compound & space group & theory & remark & ΔE relative to C2/c [meV/atom] \\
\hline
NaBiTi2O6 & P4mm & MACE-MPA-0 (machine-learned potential) & - & -0.560 \\
hexagonal arsenic monosulfide & P63/mmc, No. 194 & r²SCAN & doubtful: it includes the strain energy of another functional's geometry & 557.4 \\